Computed values

* TlCuSe4 (space group Pna21, orthorhombic): DD-r2SCANH with spin-orbit coupling calculated electronic band gap 1.53 eV
* GaN (space group Pm-3n, cubic): r²SCAN calculated electronic band gap 1.86 eV [measured: GaN (2H, P63mc): band gap = 3.4 eV]
* Lu2Hf2O7 (space group C2/m): HSE calculated electronic band gap 5.76 eV
* SnBi3Sb6 (space group R3m, rhombohedral): r2SCAN+rVV10 calculated electronic band gap 0.00 eV
* Tl4AgGaTe4 (space group I222, orthorhombic): HSE calculated electronic band gap 0.81 eV
* Tl2Cd2O3 (space group P21/c, monoclinic): HSE calculated electronic band gap 0.91 eV
* V2N (space group P42/mnm, tetragonal): r²SCAN calculated electronic band gap 0.00 eV
* CsLi2Tl2ScF8 (space group P-3m1): HSE calculated electronic band gap 6.15 eV